{"formula": "Nb6FeAs2", "sg": "P-62m", "xc": "DFT (r2SCAN)", "remark": "With all its spins parallel, the crystal lies 15 meV per spin above this order in r2SCAN, which is far less than in the model. So its spins don't follow the model, and none of these values can be relied on", "⟨μ_spin(Fe)⟩ including induced moments [Bohr magnetons]": 0.60}
{"formula": "ScTaVO6", "sg": "P4_2nm", "xc": "r²SCAN+U", "⟨μ_spin(V)⟩ including induced moments [Bohr magnetons]": 1}
{"formula": "Ac3CuMn2O9", "sg": "P-3m1", "xc": "DFT (r2SCAN)", "⟨μ_spin(Mn)⟩ including induced moments [Bohr magnetons]": 2.99}
{"formula": "cubic perovskite CsMnF3", "xc": "r²SCAN+U", "⟨μ_spin(Mn)⟩ including induced moments [Bohr magnetons]": 5}
{"formula": "Ni2PdO4", "sg": "Cmmm", "xc": "DFT (r2SCAN)", "⟨μ_spin(Ni)⟩ including induced moments [Bohr magnetons]": 1.85}
{"formula": "EuIn2P2", "sg": "P6_3/mmc", "xc": "r²SCAN+U", "⟨μ_spin(Eu)⟩ including induced moments [Bohr magnetons]": 6.98}
{"formula": "Sr3Cr2O8", "sg": "C2", "xc": "r²SCAN+U", "⟨μ_spin(Cr)⟩ including induced moments [Bohr magnetons]": 1}
{"formula": "LiRuTeO6", "sg": "P4_2nm", "xc": "DFT (r2SCAN)", "⟨μ_spin(Ru)⟩ including induced moments [Bohr magnetons]": 3}
{"formula": "NH4FeMo2O8", "sg": "Pnma", "xc": "r²SCAN+U", "⟨μ_spin(Fe)⟩ including induced moments [Bohr magnetons]": 5}
{"formula": "CoCr2GeO6", "sg": "R3", "xc": "DFT (r2SCAN)", "⟨μ_spin(Co)⟩ including induced moments [Bohr magnetons]": 2.92}
{"formula": "Sr6ZnRu2O12", "sg": "C2/m", "xc": "DFT (r2SCAN)", "⟨μ_spin(Ru)⟩ including induced moments [Bohr magnetons]": 2.76}
{"formula": "CrI2Cl", "sg": "C2/m", "xc": "r²SCAN+U+rVV10", "⟨μ_spin(Cr)⟩ including induced moments [Bohr magnetons]": 3}
{"formula": "RbSrMnO4", "sg": "P2_12_12_1", "xc": "r²SCAN+U", "⟨μ_spin(Mn)⟩ including induced moments [Bohr magnetons]": 2}
{"formula": "CsZnCrTe3", "sg": "P2_1/m", "xc": "r²SCAN+rVV10", "⟨μ_spin(Cr)⟩ including induced moments [Bohr magnetons]": 3}
{"formula": "SrIrO3", "sg": "C2/c", "xc": "DFT (r2SCAN)", "⟨μ_spin(Ir)⟩ including induced moments [Bohr magnetons]": 0.98}
{"formula": "double perovskite LiLa2IrO6", "xc": "DFT (r2SCAN)", "⟨μ_spin(Ir)⟩ including induced moments [Bohr magnetons]": 2}
{"formula": "CaIrVO6", "sg": "C2/c", "xc": "DFT (r2SCAN)", "⟨μ_spin(Ir)⟩ including induced moments [Bohr magnetons]": 2}
{"formula": "AgZn(SeO4)2", "sg": "C2/m", "xc": "DFT (r2SCAN)", "⟨μ_spin(Ag)⟩ including induced moments [Bohr magnetons]": 1}
{"formula": "Tl2TcClF5", "sg": "I4mm", "xc": "DFT (r2SCAN)", "⟨μ_spin(Tc)⟩ including induced moments [Bohr magnetons]": 3}
{"formula": "Ti2FeAl3", "sg": "P6_3/mmc", "xc": "DFT (r2SCAN)", "⟨μ_spin(Fe)⟩ including induced moments [Bohr magnetons]": 6.46}
{"formula": "MoP4O12", "sg": "C2/c", "xc": "r²SCAN+U", "⟨μ_spin(Mo)⟩ including induced moments [Bohr magnetons]": 2}
{"formula": "ScZrV2Sb2", "sg": "I4mm", "xc": "DFT (r2SCAN)", "remark": "With all its spins parallel, the crystal lies 164 meV per spin above this order in r2SCAN, which is far less than in the model. So its spins don't follow the model, and none of these values can be relied on", "⟨μ_spin(V)⟩ including induced moments [Bohr magnetons]": 1.73}
{"formula": "Ra2YMoO6", "sg": "Immm", "xc": "r²SCAN+U", "⟨μ_spin(Mo)⟩ including induced moments [Bohr magnetons]": 1}
{"formula": "LiVHP2O7", "sg": "P-1", "xc": "r²SCAN+U", "⟨μ_spin(V)⟩ including induced moments [Bohr magnetons]": 3}